Crystal, Symmetry, System, Functional, Remark, Result
MgPt2Ga, P4/mmm, -, r2SCAN, -, volume 14.9 Å³/atom
PbSnSSe, P2/m, +1.6% biaxial strain in the (010) plane, LDA, -, volume 25.6 Å³/atom
CsPN2, Fd-3m, -, TASK, -, electron effective mass 0.40 m_e
PtTa2S4Se2, C2/m, -, vdW-DF-C09, -, density of states within about 0.2 eV of the Fermi level 0.162 states/eV per atom
Ba3OSe2, P-3m1, -, PBEsol, -, calculated band gap 1.63 eV
WSSe, P3m1, -, r2SCAN, doubtful: it includes the strain energy of another functional's geometry, formation energy -0.76 eV/atom
wolframite InTaO4, -, -, r2SCAN, -, lowest optical phonon at the zone centre (negative if imaginary) 108.3 cm⁻¹
Ga5P3Sb2, R3m, -, HISS, -, volume 23.2 Å³/atom
AuPbAs, P3m1, -, PET-OMAD-S (machine-learned potential), -, shear modulus (Hill average) 10.21 GPa; Young's modulus (Hill average) 28.76 GPa; elastic constant C11 85.95 GPa; elastic constant C12 67.53 GPa; elastic constant C13 39.70 GPa; elastic constant C33 49.23 GPa
VGeP, P4/nmm, -, N12, -, volume 13.4 Å³/atom
NbMo7, Im-3m, -, r2SCAN, -, electron-phonon coupling constant λ 0.332; electrons' mean free path at 300 K 15.86 nm
HfV3CN2, Imm2, -, HSE06, doubtful: it includes the strain energy of another functional's geometry, formation energy -0.90 eV/atom
Sn2PtS3Se3, Cm, "+2% biaxial strain in the (001) plane, other dimensions held", r2SCAN+rVV10, -, calculated band gap 1.15 eV
PtCu4, I4/m, -, LDA, -, density of states within about 0.2 eV of the Fermi level 0.308 states/eV per atom
Ca2ScAg3, P4/mmm, -, r2SCAN, -, density of states within about 0.4 eV of the Fermi level 0.683 states/eV per atom
BaSrBiBr, R-3m, -, r2SCAN, -, static dielectric constant 10.8
LaAu2AgZn2, P-3m1, -, PBEsol+D3, -, density of states within about 0.2 eV of the Fermi level 0.470 states/eV per atom
Pb3Sn2Se4Te, R3m, applied [0001]–[1-100] shear of +4.5%, PET-MAD-S 1.6 (machine-learned potential), -, lowest optical phonon at the zone centre (negative if imaginary) 24.89 cm⁻¹
Cd3Hg3S2Se4, P-3m1, at the lattice parameters of Cd3Sn3S2Se4, LDA, -, density of states within about 0.4 eV of the Fermi level 0.399 states/eV per atom
Mo2Cu3Ni, P-6m2, at the lattice parameters of Mo2Ru3Ni, r2SCAN, without LO-TO splitting, highest zone-center phonon 254 cm-1
TiTa2Mo5, I4/mmm, -, EAM (force field), -, bulk modulus 223 GPa
In2Ga2PAs3, P3m1, under uniaxial strain of +1.2% in the [0001] direction, r2SCAN+rVV10+SOC, -, "energy relative to the unstrained cell 1.483 meV/atom; uniaxial stress, positive in tension 1.594 GPa"
BaAg2TiF8, P2/m, -, LDA, -, calculated band gap 1.60 eV
Ta4VC2N3, P3m1, -, PBEsol, -, lowest optical phonon at the zone centre (negative if imaginary) 77.52 cm⁻¹; resistivity from phonons at 300 K (in the basal plane) 15.04 μΩ cm; electron-phonon coupling constant λ 0.320; electrons' mean free path at 300 K 5.551 nm